Simulation summary

According to MACE-MPA-0 (machine-learned potential), Se substituting for P in B4N3P in Amm2 (1 in 8) has a substitution energy of 0.71 eV. As measured, PbSnS2 (Pnma) has an optical gap of 1.05 eV. According to HSE06, PbSnS2 in P1 (remark: doubtful: this method may have relaxed the cell to another structure than the given one) has a calculated widest gap near the Fermi level of 0.476 eV and a calculated gap between filled and empty levels of 0.476 eV. According to r²SCAN+D3(BJ)-ATM, CdHg2Se2Te(110) surface in Cmc21 (6.6 Å thick) (remark: doubtful: it includes the strain energy of another functional's geometry) has a surface energy of 0.29 J/m². According to LDA, a neutral missing Sb atom (5-fold site) in Zr2PdSb3 in P-4m2 (supercell of 24 atoms) has a density of states within about 0.4 eV of the Fermi level of 0.604 states/eV per atom. According to PBEsol+D3(BJ), GaAl2As3(10-10) surface in P63mc (3.5 Å thick) has an ionization potential of 5.50 eV. At the GW (G0W0@HSE06) level, a Mn-on-Mg substitution (5-fold site) in magnesium boronitride (Mg3BN3) in P4/mmm (1/24 substitution) shows a calculated widest gap near the Fermi level of 1.420 eV and a calculated gap between filled and empty levels of 1.420 eV. According to HSE06, a neutral N self-interstitial in Hf2InN in R3m (supercell of 28 atoms) has a density of states within about 0.4 eV of the Fermi level of 0.309 states/eV per atom. According to HSE06, Cs2PbSn2Te4(010) surface in C2/m (6.6 Å thick) has an ionization potential of 4.41 eV. At the MACE-MPA-0 (machine-learned potential) level, CdHg2ZnS4 in P3m1 (remark: without LO-TO splitting) shows a top optical phonon of 289 cm⁻¹. At the PBEsol level, the (001) surface of CaCuP2 in Cmcm (12.8 Å film) (remark: doubtful: the cells may differ in a second way, such as a distortion that only some of them made, so their differences needn't come from the stated change) shows a surface energy of 0.54 J/m². At the HSE06 level, TiV2Mn in Immm shows a density of states within about 0.4 eV of the Fermi level of 0.754 states/eV per atom. According to rMS-RPBEl, PtCu3Zn(100) surface in C2/m (8.2 Å thick) has a calculated band gap of 0.00 eV. At the HISS level, tetragonal strontium cobalt tungstate(100) surface (8.3 Å thick) (remark: not the ground state; doubtful: this k-mesh is coarse for a metal) shows an ionization potential of 6.20 eV. At the r²SCAN level, Cs2FeF6 in P-3m1 shows a lattice constant a of 6.131 Å, a lattice constant c of 5.002 Å, a density of 4.442 g/cm³, a mean distance to the nearest neighbour of 2.126 Å and a shortest distance between two atoms of 1.845 Å. At the PBEsol+DMFT level, ZrMnZn2Cu2 in Imm2 shows a largest lasting moment of a d shell in the paramagnet of 3.121 μB and a largest instantaneous moment of a d shell of 3.350 μB. At the HSE06 level, Sr4Pd4Au4As4Bi3Sb in I4mm shows a density of states within about 0.4 eV of the Fermi level of 0.353 states/eV per atom and an energy of mixing from SrPdAuAsSb and SrPdAuAsBi in the P4/nmm structure of -2.763 meV/atom.